Computed values

## orthorhombic CoAs<sub>2</sub> in #58, conduction-band electrons
HSE06 + SOC results
highest power factor over relaxation time (300 K): 0.26 ×10¹⁰ W/(m K² s)
highest power factor over relaxation time (600 K): 0.93 ×10¹⁰ W/(m K² s)
highest power factor over relaxation time (900 K): 2.2 ×10¹⁰ W/(m K² s)

## hexagonal Na<sub>2</sub>CdSn in #194, holes
r2SCAN + SOC results
remark: The undoped crystal's own electrons and holes change the coefficient by 10 μV/K or more up to 10²⁰ per cm³ at 300 K, up to 10²⁰ at 600 K and up to 10²⁰ at 900 K, and the second set's often at heavier doping and lower temperature too. Those values, of which some even have their sign reversed, hang on the overlap, and on giving electrons and holes the same relaxation time. r2SCAN can close a real gap. HSE06 gives these bands no gap
highest power factor over relaxation time (300 K): 7.4 ×10¹⁰ W/(m K² s)
highest power factor over relaxation time (600 K): 20 ×10¹⁰ W/(m K² s)
highest power factor over relaxation time (900 K): 34 ×10¹⁰ W/(m K² s)